Calculated properties

At the SevenNet-l3i5 (machine-learned potential) level, Cu substituting for Ni in TiRuNiAl [F-43m] (1 in 8) shows a substitution energy of 0.7 eV. According to PBEsol, the point defect $\mathrm{Te_{Ga}}$ in chalcopyrite copper gallium diselenide [I$\bar{4}$2d] (sublattice concentration 1/8) has a substitution energy of 2.9 eV. According to r²SCAN+rVV10, the point defect $\mathrm{Mo_{Mg}}$ in wurtzite magnesium telluride [P6$_{3}$mc] (sublattice concentration 1/24) has a substitution energy of 4.4 eV. According to r²SCAN, the point defect $\mathrm{Au_{Co}}$ in CaCoSi [P4/nmm] (sublattice concentration 1/8) has a substitution energy of 0.6 eV.